Calculated properties

DD-RSH-CAM with spin-orbit coupling predicts that Zn4Ti3Ge3O16 (space group P-1) has a calculated electronic band gap of 5.5 eV. r²SCAN predicts that Sm3Ru2Ge4 (space group C2/m) has an E_f of -0.8 eV per atom. r²SCAN predicts that Ba3Ni17Ga10 (space group P-3m1) has a calculated electronic band gap of 0.0 eV. HSEsol gives CuIn17Sb6S36 (space group Pm) a calculated electronic band gap of 0.8 eV. r2SCAN+rVV10 predicts that the (110) surface of GdIn23As8Se24 (space group Cm) has a surface energy γ of 0.5 J/m². r²SCAN predicts that La10Si8O3 (space group P6/mmm) has a magnetic moment per atom of 0.0 μB/atom. r²SCAN gives Y2HfN3 (space group P-3m1) a compression modulus of 203 GPa. HSE predicts that V2P4S13 (space group P-1) has a calculated electronic band gap of 2.4 eV. r²SCAN gives Ti9Fe4Ir3Bi2 (space group Imm2) a ρ_calc of 9.27 g/cm3, an E_coh per atom of 5.28 eV per atom and a density of states at the Fermi level of 0.537 per eV per atom. r2SCAN+rVV10 gives CsPt3In5Ga (space group Pmmn) a ρ_calc of 9.08 g/cm3, an E_coh per atom of 4.02 eV per atom and a density of states at the Fermi level of 0.37 per eV per atom. r2SCAN+rVV10 predicts that BC9N2 (space group Cm) has a volume of 9 A^3/atom. HSE gives Be3SeS2 (space group Cmc2_1) a calculated electronic band gap of 4.4 eV.